Calculated properties

1. amorphous Al2O3 surface bearing 7.2 OH groups per nm², reaction Mo(CO)6 → Mo(CO)5* + CO at a full inhibitor layer of ethanol (bound by EtOH + OH* → C2H5O* + H2O; 5.4 per nm²), less one molecule per cell,, simulation cell cross-section 1.11 nm²: rev-vdW-DF2//r2SCAN+rVV10 (remark: not checked against measurements; one patch of a glass that a learned potential made; the slab has a lower form) reaction energy from the separated reactants to the adsorbed products 2.12 eV
2. the reaction CH2CH(CH2)O* → CH2CHCH2* + O* on Mo(111): RPBE//rev-vdW-DF2 (remark: not checked against measurements) reaction energy with each species adsorbed separately -1.07 eV
3. CCN(ads) → C2(ads) + N(ads) on the Ru(10-15) surface: rev-vdW-DF2 (remark: not checked against measurements) reaction energy with each species adsorbed separately -0.95 eV
4. reaction cyclo[CH2CH2CH2CH2CH2CH2]* → cyclo[CH2CH2CH2CH2CH2CH]* + H* on Si-terminated hexagonal MoSi2(10-11): optB88-vdW//rev-vdW-DF2 (remark: not checked against measurements) reaction energy with each species adsorbed separately -0.21 eV